Computed values

The reaction MoCl5 → MoCl4* + Cl* at a full inhibitor layer of benzoic acid (bound by PhCOOH + OH* → C7H5O2* + H2O; 4.5 per nm²), less one molecule per cell, on a-Al$_2$O$_3$ slab with 7.2 surface OH per nm² (1.11 nm² supercell, gas pressure 10 Pa) was studied in transition-state theory on optB88-vdW//r²SCAN+rVV10 (remark: not checked against measurements; from a constrained structure, not a true saddle; one patch of a glass that a learned potential made; the slab has a lower form; with estimated vibrations), where its log10[k(400 °C)/s⁻¹] for the adsorbed precursor state reacting equals 1.3.
Within r²SCAN+rVV10, hydridodimethylaluminium adsorbed on a full inhibitor layer of butanethiol (bound by BuSH → C4H9S* + ½ H2; 5.6 per nm²) on pristine TiN(100) (1.78 nm² supercell) (remark: its electronic state is in doubt; the reference layer relaxed to a lower form) is found to have a minimum interatomic distance between Al of the adsorbed molecule and H of the inhibitor layer of 2.28 Å, an Al height of the precursor above the pristine layer's top heavy atom of 2.6 Å and a total Bader charge of the adsorbed molecule of 0.01 e.